Computed values

At the rVV10 level, a 2D form of MnFeP2Te6 in R3 (N = 2 layers) shows a computed band gap of 0.00 eV.